DFT results

According to PBE0-D3(BJ), the gas-phase reaction Zr(vinyl)(NMe2)3 → Zr(NMe2)3 + vinyl (remark: not checked against measurements) has a BDE_298 of 334.5 kJ mol⁻¹ and an entropy of reaction, ΔS_rxn (T = 298 K, P = 1 bar) of 166 J/(mol K).